Computed values

crystal	case	functional	remark	result
addition reaction Nb((CH3)3CN)(N(CH3)2)3(g) + SiH4(g) → Nb((CH3)3CNH)(N(CH3)2)3(SiH3)(g)	-	ωB97M-V//ωB97X-D3(BJ)	not checked against measurements	enthalpy of activation at 298 K (singlet pathway, from separated reactants) 132.3 kJ/mol
zinc-blende SiGe	substitutional Mn on the Si site (MnSi), atomically ordered alloy, net magnetization 4 μB/cell (q = -1), 5 μB/cell (q = -2)	HSE06 hybrid DFT	such values missed their lab check	relaxation energy in charge state -1, from the equilibrium geometry of charge state -2 0.08 eV; mean number of phonons emitted (Huang–Rhys factor) on relaxing in charge state -1 from the charge -2 geometry 5.4; effective vibrational energy ħΩ of the charge -1 state along the -1/-2 configuration coordinate 15 meV; relaxation energy in charge state -2, from the equilibrium geometry of charge state -1 0.09 eV; mean number of phonons emitted (Huang–Rhys factor) on relaxing in charge state -2 from the charge -1 geometry 6.1; effective vibrational energy ħΩ of the charge -2 state along the -1/-2 configuration coordinate 15 meV
bare Mo(110)	Cl atom (bonded to Al, and to Mo of the surface) of intact adsorbed AlMe2Cl, coverage 0.89 per nm²	r²SCAN on r²SCAN+rVV10 geometries	at best metastable, as a reacted form is lower	Cl Bader charge (ground state) -0.78 e; Cl Bader charge (core-hole state, incl. hole charge) -0.14 e; number of electrons gained by the adsorbate on core-hole formation from Bader analysis, which overestimates the charge transfer 0.53
porous organosilicate glass (SiCOH) with two methyl groups to three Si (modelled as Si27C18O45H54)	one CO2 molecule, at one cell's lowest site, centred 2.99 Å from the nearest atom of the undisturbed glass, closest contact O to H 2.53 Å	PBE0-D3(BJ) on r²SCAN+rVV10 geometries	not checked against measurements; the glass is a bond-switching model	incorporation energy E_inc (free-gas reference, negative means bound) -0.42 eV
a shorted capacitor of wurtzite Al0.75Sc0.25N (0001) between Hf(0001) electrodes	8 cation planes thick, ordered alloy with zigzag chains of the rarer cation, hcp Hf strained to fit the film, single domain, planes counted from the interface that the polarization points away from	r²SCAN+rVV10	not checked against measurements; an interface reacted	cation–anion polar displacement along the film normal in cation plane 1 2.17 Å; cation–anion polar displacement along the film normal in cation plane 2 0.57 Å; cation–anion polar displacement along the film normal in cation plane 3 0.56 Å; cation–anion polar displacement along the film normal in cation plane 4 0.56 Å; cation–anion polar displacement along the film normal in cation plane 5 0.57 Å; cation–anion polar displacement along the film normal in cation plane 6 0.57 Å
Hf_Si in MoSi2(112) (tetragonal phase, Si termination, depth 4.4 Å)	-	BEEF-vdW on rescaled rev-vdW-DF2 geometries	the same calculation in rev-vdW-DF2 missed its lab check on pure metals	substitution energy E_sub (Hf on the Si site, elemental solid reference states) 1.17 eV
H-covered (0001) surface of AlN	reaction AlCl3(g) + H* → AlCl2* + HCl(g) (exchange with a surface group; the molecule's Cl atom bonds to the surface group's H atom, and the rest of the molecule stays on the surface) at a surface Al atom, fractional H surface coverage 0.75, slab supercell with 1.00 nm² surface area per side	r²SCAN+rVV10	-	d(Cl–H) at the TS (bond formed) 1.45 Å; transition-state interatomic distance of the Al–H bond broken in the reaction 2.33 Å; transition-state interatomic distance of the Al–Cl bond broken in the reaction 2.49 Å; lower bound on the imaginary frequency of the transition state 442 cm^-1
low-density amorphous structure of InGaZnO4 at 5.24 grams per cubic centimetre	O atom (bonded to 2 In and 2 Zn; to 2 In and 1 Zn without the defect; 3.28 Å from the defect) at an O vacancy holding two H (charge +2; as one H on metal and a hydroxyl; the missing O was bonded to 2 In and 2 Zn; nearest metals Zn at 1.9 Å, Zn at 2.0 Å, In at 2.3 Å, In at 2.7 Å and Ga at 3.5 Å)	r2SCAN meta-GGA	not checked against measurements; a learned potential made the glass; without the cell's charged background, about 0.2 eV higher per unit of positive charge; with the core hole its sign may differ	initial-state O 1s core-level binding energy shift relative to the O average in the defect-free film -0.09 eV; initial-state O 1s core-level shift (CLS) from the same atom's binding energy in the pristine structure -0.13 eV
complexation equilibrium [La(HO2)(H2O)7]²⁺ + HO2⁻ ⇌ [La(HO2)2(H2O)5]⁺ + 2 H2O in water	ligand, in any protonation state: peroxide	ωB97M-V/C-PCM//B3LYP-D4 with no outer waters	the same calculation in ωB97M-V/SMD missed its lab check	log K for binding at 25 °C 13.8
non-crystalline Si3N4 functionalized with NH2 at 4.3 groups/nm² and NH at 4.3 groups/nm²	surface N atom (bonded to 2 H and Si, and to Cl of the adsorbate; donating an H bond to N; 0.8 Å below the adsorbate-free surface's top heavy atom) beside intact adsorbed ClF3, surface concentration Γ = 0.86 nm⁻²	HSE06 ΔSCF on r²SCAN+rVV10 geometries	its lab check passed, but had no case like this; one small patch, and a learned potential made the glass; the surface is metastable, as it has a lower form; at best metastable, as a reacted form is lower	EB(N 1s) (adsorbate-free surface E_vac = 0, calibrated to one experimental line) 403.57 eV; ΔBE(N 1s) vs. the substrate peak 2.50 eV
amorphous In-Zn oxide (In:Zn = 2:1)	O atom (bonded to 3 In and 1 Zn at 2.00 to 2.28 Å), defect-free, quenched sample 1	LAK on r²SCAN geometries	such values missed their lab check; a learned potential made the glass	¹⁷O quadrupole coupling constant (C_Q) 1.39 MHz
gaseous Sc(NH2)3	name: triamidoscandium	binary-encounter-Bethe (BEB) theory on Hartree-Fock orbitals with an ωB97M-V threshold	not checked against measurements; Hartree-Fock's electronic state may differ from DFT's	total electron ionization cross section at 70 eV 11.6 Å²; total electron ionization cross section at 100 eV 11.4 Å²; total electron ionization cross section at 200 eV 9.18 Å²; total electron ionization cross section at 500 eV 5.47 Å²; total electron ionization cross section at 1000 eV 3.33 Å²